DFT results

r2SCAN+D3(BJ) predicts that monoclinic BiSbTe3 (C2/m, no. 12) has an E_form of -0.15 eV/atom.

r2SCAN+rVV10 gives trigonal Pt2VMo2Se10 (P-3m1, no. 164) (remark: doubtful: it includes the strain energy of another functional's geometry) an E_form of -0.47 eV/atom.

MACE-MPA-0 (machine-learned potential) predicts that monoclinic NbW4Mo (C2/m, no. 12) has an E_form of -0.05 eV/atom.

DFT-LDA gives Ti2MoAl (P4/mmm) an E_form of -0.36 eV/atom.

DFT-LDA gives trigonal LaCuCdAs2 (P3m1, no. 156) an E_form of -0.65 eV/atom.

r2SCAN meta-GGA predicts that rhombohedral GeSn6C (R3m, no. 160) has an E_form of 0.61 eV/atom.

DFT (PBEsol) gives orthorhombic TaV2C2 (Immm, no. 71) an E_form of -0.62 eV/atom.

r2SCAN meta-GGA gives monoclinic Sn2Si2SbPAs2 (C2, no. 5) an E_form of 0.13 eV/atom.

SCAN predicts that cubic Au2Ga (Fm-3m, no. 225) has an E_form of -0.17 eV/atom.

MACE-MPA-0 (machine-learned potential) gives trigonal Sn6SSeTe4 (P-3m1, no. 164) an E_form of -0.34 eV/atom.

MACE-MPA-0 (machine-learned potential) gives Ir2CoAl3 (P4/mmm) an E_form of -0.84 eV/atom.

PET-OMat-S (machine-learned potential) gives LaY2Co4Ga2 (C2/m) an E_form of -0.37 eV/atom.

optPBE-vdW predicts that rhombohedral Hf3Zr3PtNi (R3, no. 146) has an E_form of -0.31 eV/atom.

r2SCAN meta-GGA predicts that rhombohedral Hf3VFe8 (R3m, no. 160) (remark: doubtful) has an E_form of -0.18 eV/atom.

SCAN gives cubic Nb15Sn (Pm-3m, no. 221) (remark: doubtful: it includes the strain energy of another functional's geometry) an E_form of -0.05 eV/atom.

DFT (PBEsol) predicts that rhombohedral Ni4In2Sn (R-3m, no. 166) has an E_form of 0.14 eV/atom.